| formula | space group | system | method | result |
|---|---|---|---|---|
| MgCd2SbClI2 | No. 6 | - | HSE06 hybrid DFT | theoretical E_g^dir 1.393 eV; harmonic mean of the directional hole effective masses 0.331 m0 |
| molybdenum diboride (MoB2) | No. 141 | - | r2SCAN meta-GGA | ρ_0λ along c 10.23 10⁻¹⁶ Ω m² |
| Ti8CN | Fm-3m | - | HISS | theoretical band gap 0.00 eV |
| Cd2Zn3S2Se3 | Imm2 | +0.5% biaxial strain in the (001) plane | r2SCAN meta-GGA | cell length a 4.051 Å; b-axis length 4.069 Å; lattice parameter c 28.81 Å; crystal density 5.050 g/cc; average nearest-neighbour interatomic distance 2.467 Å; minimum first-shell coordination distance d_min of Se 2.459 Å |